r²SCAN on HSE06 geometries run on C in Fd-3m, substitutional As dopant, charge 0, spin 1/2, about C3v symmetry, nucleus: As with 4 C at 1.77 to 1.79 Å, part of the defect and with the most spin (remark: the cell is far too small for this state) finished: ⁷⁵As NQCC = -20.5 MHz, spin density integrated over the atom's Voronoi cell = 0.065 electrons
DFT-r2SCAN run on amorphous In-Ga-Zn oxide (In:Ga:Zn = 2:1:1), O atom (bonded to 1 In and 1 Ga; to 1 In and 2 Ga without the defect; 1.69 Å from the defect) at an O vacancy holding two H (charge +2; as one H on metal and a hydroxyl; the missing O was bonded to 2 Ga and 1 Zn; nearest metals Ga at 1.8 Å, Ga at 1.9 Å, Zn at 2.1 Å, Ga at 2.5 Å and Ga at 3.7 Å) (remark: not checked against measurements; a learned potential made the glass; without the cell's charged background, about 0.2 eV higher per unit of positive charge; with the core hole its sign may differ) finished: O 1s binding energy shift in the initial-state approximation, relative to the O mean in the pristine film = -0.01 eV, ΔEB(O 1s, initial state) with respect to the same site in the defect-free cell = 0.19 eV
r²SCAN on HSE06 geometries run on rutile GeO2, N–vacancy defect pair (N_O–Vac_O), charge +2, spin 1/2, about C2v symmetry, nucleus: Ge with 4 O at 1.76 to 1.88 Å and 1 N at 1.86 Å, 1.86 Å from the atom with the most spin, mean of 2 alike finished: ⁷³Ge NQCC (eQV_zz/h) = 42.4 MHz, spin density integrated over the atom's Voronoi cell = -0.013 electrons
DFT-r2SCAN run on MnP-type RhSi(010) + 1 adsorbed C atom per cell, 142 Å² surface cell finished: mean interatomic distance of bonded Rh–C pairs linking added atoms and substrate = 1.95 Å, mean interatomic distance of bonded Si–C pairs linking added atoms and substrate = 1.81 Å
ωB97M-V//ωB97X-D3(BJ) run on gas-phase dissociation HfCl3(NHtBu)⁺ → HfCl3 + NHtBu⁺ (rearranged) (remark: not checked against measurements) finished: dissociation energy (T = 0 K) = 0.69 eV
r²SCAN ΔSCF on r²SCAN+rVV10 geometries run on clean (110) surface of GaAs, surface Ga atom (bonded to 3 As, and to N of the adsorbate; 0.4 Å below the adsorbate-free surface's top heavy atom) beside intact adsorbed pyridine, coverage 0.74 per nm² (remark: its lab check passed, but had no case like this) finished: Ga 2p3/2 core-level shift with respect to the substrate line = 0.08 eV, initial-state Ga 2p3/2 chemical shift referenced to the substrate signal = -0.23 eV, final-state contribution to the Ga 2p3/2 core-level shift relative to the substrate peak = 0.31 eV
r²SCAN-D4//ωB97X-D3(BJ) run on electron-impact ion-pair formation from gas-phase BCl3(PH3) giving BCl2(PH3)⁺ and Cl⁻ (remark: not checked against measurements) finished: thermodynamic threshold (T = 0 K) = 7.00 eV
r²SCAN+rVV10//rev-vdW-DF2 run on the reaction Al(C2H5)2* + ScBr3* → Al(C2H5)2Br* + ScBr2* on Al/Sc-terminated Al3Sc(111) (remark: the same calculation in rev-vdW-DF2 missed its lab check) finished: E_act vs. separately adsorbed reactants = 1.33 eV
rev-vdW-DF2//r²SCAN+rVV10 run on NH on bare alpha-Al2O3(0001), coverage 0.73 per nm², intact (remark: not checked against measurements) finished: energy of adsorption, negative when adsorption is favorable = -1.91 eV
transition-state theory on r²SCAN+rVV10 run on a-HfO2 (6.7 OH/nm²), reaction O-[C4H12NSi]* + HfCpCl3 → O-Hf(C5H5)Cl2* + [C4H12NSi]Cl (HfCpCl3 = trichloro(cyclopentadienyl)hafnium) at a full inhibitor layer of bis(dimethylamino)dimethylsilane (bound by SiMe2(NMe2)2 + H* → SiC4H12N* + C2H7N; 1.7 per nm²), 1.19 nm² cell, gas at 10 Pa (remark: not checked against measurements; an unconfirmed saddle; one patch of a glass that a learned potential made; with estimated vibrations) finished: log₁₀ of the net reaction rate per surface site (s⁻¹) at 150 °C, side reactions ignored = -19.9, log₁₀ of the net reaction rate per surface site (s⁻¹) at 250 °C, side reactions ignored = -16.5, log₁₀ of the net reaction rate per surface site (s⁻¹) at 350 °C, side reactions ignored = -14.1
rev-vdW-DF2 run on cyclo[CH(SiH3)CHCHCHCH]* + * → cyclo[CH(SiH2)CHCHCHCH]* + H* on CoSi(100) (Co/Si-terminated) (remark: the barrier may be too low, as DFT didn't follow the whole path; it probably has a faster way to split) finished: transition-state Si–H bond length for the bond being broken = 2.35 Å, magnitude of the TS imaginary frequency with the slab atoms held fixed = 396 cm⁻¹, q_Bader(ads) at the TS = -0.25 e, ZPVE correction to the forward barrier height = -0.06 eV
ωB97M-V/SMD//B3LYP-D4 run on the aqueous cleavage of the Si-O bond of Si(NHSiH3)(OSiH3)(OH)-OSiH3 (a cluster model of silicon oxynitride) by water, 3 further explicit waters, in pure water, associative path (remark: this method missed its lab check; in ωB97M-V/SMD it lies below a neighboring minimum, so is no barrier from that side) finished: first transition-state free energy referenced to the reactants at infinite separation (silicon–oxygen bond formation, 25 °C) = 45.6 kJ/mol, free energy of the hydrogen-transfer transition state TS2 with respect to the isolated reactants at 25 °C = 78.0 kJ/mol, free energy of the H-transfer transition state TS3 relative to the isolated reactants at 25 °C = 79.0 kJ/mol, ΔG‡ of TS4 (Si–O bond scission) measured from the separated reactants at 25 °C = 71.9 kJ/mol
ωB97M-V/C-PCM//B3LYP-D4 run on aqueous cleavage of the Si-Si bond of SiH(NH2)2-SiH3 (a cluster model of silicon-rich nitride) by HF2⁻, 3 further explicit waters, etchant at 1 mol/L, associative path (remark: this method missed its lab check; the change with temperature is unreliable; probably overstates the barrier, as another protonated group would leave first) finished: base-10 logarithm of the per-bond Eyring rate in s⁻¹ at 80 °C and an etchant concentration of 1 mol L⁻¹ = 4.1
RPBE//PBE0-D3(BJ) run on gas-phase reaction RhH(PF3)4 → RhH(PF3)3 + PF3 (remark: not checked against measurements) finished: molar enthalpy of reaction at 298 K = 77.3 kJ/mol
DFT-r2SCAN run on Cu diffusion along the Σ9 (221)[1-10] STGB in fcc Au (remark: this method missed its lab check; may depend on the cell's width) finished: change in diffusion activation energy from bulk to boundary (direction of lowest activation energy) = -0.32 eV, ΔQ + E_seg for the direction of lowest activation energy, with ΔQ = Qgb − Q_bulk = -0.32 eV
unimolecular rate theory on ωB97M-V//PBE0-D3(BJ) run on gaseous Al(N(CH3)2)2(iPr-amd), 10 Pa in 100 Pa of N2, iPr-amd: N,N'-diisopropylacetamidinate (remark: this method missed its lab check on main-group rates) finished: log10 of the summed rate of all one-step unimolecular decomposition pathways in s⁻¹ at 100 °C = -13.8, log10 of the summed rate of all one-step unimolecular decomposition pathways in s⁻¹ at 200 °C = -7.8, log10 of the summed rate of all one-step unimolecular decomposition pathways in s⁻¹ at 300 °C = -4.3, log10 of the summed rate of all one-step unimolecular decomposition pathways in s⁻¹ at 400 °C = -1.9, temperature for a total one-step unimolecular decomposition rate of 0.01 s⁻¹ = 395 °C
r²SCAN-D4//ωB97X-D3(BJ) run on gas-phase dissociative ionization e⁻ + SnH(OMe)2 → SnH(OMe) + OCH3⁺ (rearranged) + 2 e⁻ (remark: not checked against measurements) finished: thermodynamic threshold (T = 0 K) = 9.21 eV
ωB97M-V//r²SCAN+rVV10 run on amorphous Si3N4 film surface with NH2 and NH site densities of 4.3 and 4.3 nm⁻², respectively, reaction N-H* + Si2H6 → N-SiH2(SiH3)* + H2, 1.16 nm² cell (remark: r2SCAN+rVV10 missed its lab check on barriers; a lower path may exist; its edge-sharing tetrahedra may be unusually reactive; one patch of a glass that a learned potential made; the slab has a lower form) finished: activation energy Ea referenced to the adsorbed state = 1.59 eV, TS energy relative to separated reactants = 1.01 eV
RPBE//rev-vdW-DF2 run on atomic Si adsorbed on Mo(110) precovered with 7.1 SiCl per nm², 1.12 nm² cell (remark: the same calculation in rev-vdW-DF2 missed its lab check on clean surfaces) finished: formation energy with SiH4(g) and H2(g) as reference states = 0.60 eV, shift in adsorption energy vs. the clean surface (positive if weaker) = 1.49 eV
r²SCAN+rVV10 run on a-SiO2 (4.1 OH/nm²), reaction O-H* + IMe → O* and (IMe·H)* (IMe = 1,3-dimethylimidazol-2-ylidene), 1.45 nm² cell (remark: not checked against measurements; one patch of a glass that a learned potential made; the reference surface relaxed to a lower form; the slab has a lower form) finished: reaction energy from the separated reactants to the adsorbed products = -2.14 eV
LAK ΔSCF on r²SCAN geometries run on amorphous 4:1:1 indium-gallium-zinc oxide, Ga atom (neighbours O at 1.82, 1.82, 1.84 and 1.96 Å; nearest metal Zn at 2.95 Å; 2.44 Å from the defect) at interstitial H (charge +1; as a hydroxyl; nearest metals Ga at 2.4 Å, In at 2.7 Å, In at 2.7 Å, Ga at 2.9 Å and Ga at 3.1 Å) (remark: not checked against measurements; a learned potential made the glass; without the cell's charged background, about 0.2 eV higher per unit of positive charge) finished: EB(Ga 2p) − ⟨EB(Ga 2p, defect-free film)⟩ = 0.32 eV
DFT-r2SCAN run on Si in Fd-3m, cleavage fracture on a (111) plane decorated with Zn_Si substitutional defects, 1.95 Zn per nm² or 1 per 4 primitive cells of the plane, neutral cell, cut between atomic planes 2.36 Å apart finished: maximum local magnetic moment at a rigid opening of 1.4 Å = 0.16 μB, maximum local magnetic moment at a rigid opening of 2.2 Å = 0.24 μB, maximum local magnetic moment at large rigid separation = 0.26 μB
DD-PBE0 run on F on O's site in amorphous InGaZnO4, at an O site originally bonded to Ga at 1.86 Å, Ga at 1.90 Å, Zn at 2.06 Å, In at 2.29 Å, Fermi level at the conduction band minimum, against ½F2 and ½O2 (remark: a learned potential made the glass; not checked against measurements; one site in one model; the ion has left its site, so it's more like an interstitial near a neutral vacancy) finished: defect formation energy E^f[X^q] for q = -1 = 0.50 eV
scalar-relativistic LDA run on isolated neutral Ga–Sr atom pair, lowest electronic state found, spin-unrestricted (remark: unlike r2SCAN's) finished: net unpaired electron count at an internuclear distance of 0.8 Å = 1